An In atom (bonded to 4 O and 1 H; to 5 O without the defect; 1.93 Å from the defect) at an O vacancy holding one H (charge -1; as H on metal; the missing O was bonded to 3 In; nearest metals In at 1.7 Å, In at 1.7 Å, In at 2.2 Å, Zn at 3.1 Å and Zn at 3.3 Å) in a-InGaZnO4 (low density, 4.75 g/cc) was studied in r2SCAN (remark: not checked against measurements; a learned potential made the glass; it may ionize in a larger cell; metals trap two of the electrons, and in HSE06 such forms are almost never as stable as charge +1; without the cell's charged background, about 0.2 eV higher per unit of positive charge; with the core hole its sign may differ), where its initial-state In 1s binding-energy shift (relative to its element's mean in the defect-free film) equals -0.22 eV and its initial-state In 1s binding-energy shift (relative to the same atom without the defect) equals 0.34 eV.
Within r2SCAN, an In atom (bonded to 5 O; 2.83 Å from the defect) at an O vacancy holding one H (charge +1; as H on metal; the missing O was bonded to 3 In; nearest metals In at 1.9 Å, In at 2.0 Å, In at 2.1 Å, Zn at 3.5 Å and In at 3.5 Å) in indium zinc oxide (amorphous, 5 In per 1 Zn) (remark: not checked against measurements; a learned potential made the glass; without the cell's charged background, about 0.2 eV higher per unit of positive charge; with the core hole its sign may differ) is found to have an initial-state In 1s binding-energy shift (relative to its element's mean in the defect-free film) of 0.23 eV and an initial-state In 1s binding-energy shift (relative to the same atom without the defect) of -0.03 eV.
Within r2SCAN, an In atom (bonded to 4 O and 1 H; to 5 O without the defect; 1.97 Å from the defect) at interstitial H (charge -1; as H on metal; nearest metals In at 1.9 Å, In at 2.0 Å, In at 2.3 Å, Ga at 3.2 Å and In at 3.3 Å) in indium gallium oxide (amorphous, 2 In per 1 Ga) (remark: not checked against measurements; a learned potential made the glass; usually not the lowest form at this charge; without the cell's charged background, about 0.2 eV higher per unit of positive charge; with the core hole its sign may differ) is found to have an initial-state In 1s binding-energy shift (relative to its element's mean in the defect-free film) of 0.29 eV and an initial-state In 1s binding-energy shift (relative to the same atom without the defect) of -0.29 eV.
An In atom (bonded to 4 O; 3.78 Å from the defect) at an O vacancy holding two H (charge 0; as two H on metals; the missing O was bonded to 3 In and 1 Ga; nearest metals In at 1.9 Å, In at 2.1 Å, Ga at 2.4 Å, In at 2.5 Å and In at 3.9 Å) in amorphous In-Ga oxide (In:Ga = 1:1) was studied in r2SCAN (remark: not checked against measurements; a learned potential made the glass; with the core hole its sign may differ), where its initial-state In 1s binding-energy shift (relative to its element's mean in the defect-free film) equals 0.39 eV and its initial-state In 1s binding-energy shift (relative to the same atom without the defect) equals 0.33 eV.
Within r2SCAN, an In atom (bonded to 6 O; 3.98 Å from the defect) at interstitial H (charge +1; as a hydroxyl; nearest metals Ga at 2.5 Å, In at 2.6 Å, Ga at 2.7 Å, Ga at 2.8 Å and In at 3.2 Å) in indium gallium oxide (amorphous, 1 In per 2 Ga) (remark: not checked against measurements; a learned potential made the glass; without the cell's charged background, about 0.2 eV higher per unit of positive charge; with the core hole its sign may differ) is found to have an initial-state In 1s binding-energy shift (relative to its element's mean in the defect-free film) of 0.49 eV and an initial-state In 1s binding-energy shift (relative to the same atom without the defect) of 0.13 eV.
An In atom (bonded to 6 O; 3.52 Å from the defect) at an O vacancy holding one H (charge -1; as H on metal; the missing O was bonded to 2 In and 2 Zn; nearest metals In at 1.6 Å, In at 2.0 Å, Zn at 2.1 Å, Zn at 3.2 Å and Zn at 3.5 Å) in amorphous multicomponent oxide with In, Ga and Zn cations in a mole ratio of 5:1:3 was studied in r2SCAN (remark: not checked against measurements; a learned potential made the glass; metals trap two of the electrons, and in HSE06 such forms are almost never as stable as charge +1; without the cell's charged background, about 0.2 eV higher per unit of positive charge; with the core hole its sign may differ), where its initial-state In 1s binding-energy shift (relative to its element's mean in the defect-free film) equals -0.38 eV and its initial-state In 1s binding-energy shift (relative to the same atom without the defect) equals -0.07 eV.
An In atom (bonded to 5 O; 3.49 Å from the defect) at interstitial H (charge -1; as H on metal; nearest metals Ga at 1.5 Å, Ga at 3.0 Å, Ga at 3.0 Å, Ga at 3.2 Å and Ga at 3.3 Å) in amorphous In-Ga oxide (In:Ga = 1:5) was studied in r2SCAN (remark: not checked against measurements; a learned potential made the glass; usually not the lowest form at this charge; without the cell's charged background, about 0.2 eV higher per unit of positive charge; with the core hole its sign may differ), where its initial-state In 1s binding-energy shift (relative to its element's mean in the defect-free film) equals 0.49 eV and its initial-state In 1s binding-energy shift (relative to the same atom without the defect) equals -0.05 eV.
An In atom (bonded to 5 O; 3.68 Å from the defect) at an O vacancy (charge +2; the missing O was bonded to 2 In, 1 Ga and 1 Zn; nearest metals In at 2.0 Å, Ga at 2.1 Å, In at 2.6 Å, Zn at 2.8 Å and Zn at 3.2 Å) in amorphous multicomponent oxide with In, Ga and Zn cations in a mole ratio of 3:1:2 was studied in r2SCAN (remark: not checked against measurements; a learned potential made the glass; includes a lasting rearrangement of the glass; without the cell's charged background, about 0.2 eV higher per unit of positive charge; with the core hole its sign may differ), where its initial-state In 1s binding-energy shift (relative to its element's mean in the defect-free film) equals 0.20 eV and its initial-state In 1s binding-energy shift (relative to the same atom without the defect) equals -0.20 eV.